DFT results

Sn$_{4}$Pb$_{4}$CuAu (C2) ((001) in-plane biaxial strain of -1%) was studied in PBE, where its theoretical band gap equals 0.00 eV. ordered AlAs$_{0.75}$Sb$_{0.25}$ (Cm) ((010) in-plane biaxial strain of +3%) was studied in PBEsol, where its theoretical band gap equals 0.55 eV. When SiO2 (P3221) is measured, the band gap is 9.0 eV (quartz, approximate). Within LDA, alpha-quartz SiO$_{2}$ (P3$_{2}$21) is found to have a theoretical band gap of 5.74 eV. Within HSE06@PBE, ordered GeS$_{0.25}$Te$_{0.75}$ (Pm) (remark: doubtful: the step to a band edge, which was taken from another method's bands, may not hold here) is found to have a theoretical band gap of 0.39 eV. ZrGeO$_{4}$ (P$\bar{4}$2$_{1}$m) was studied in PBE+U, where its theoretical band gap equals 2.43 eV. GaAlPAs (Pmm2) (+1% biaxial strain in the (001) plane) was studied in HSE03, where its theoretical band gap equals 1.86 eV. Within PBE, TiSn3O8 (Fmm2) (at 3 GPa) is found to have a theoretical band gap of 2.65 eV. Within AM05, ordered W$_{0.4}$Mo$_{0.6}$ (R$\bar{3}$m) (at a pressure of 5 GPa) is found to have a theoretical band gap of 0.00 eV. Li$_{2}$NaH$_{3}$ (P$\bar{3}$m1) was studied in GW (G0W0@PBE), where its theoretical band gap equals 5.89 eV. Experimentally, unstrained ZnO (phase not stated) has a band gap of 3.44 eV (4 K, direct). Within PBE, rock salt ZnO ((111) in-plane biaxial strain of +1%) is found to have a theoretical band gap of 0.63 eV. Within GLLB-SC, Mg2SnSiN4 (I-4) (+4.5% biaxial strain in the (001) plane) is found to have a theoretical band gap of 3.75 eV. Within PBEsol, AlScLa$_{2}$O$_{6}$ (P4/mmm) is found to have a theoretical band gap of 2.85 eV.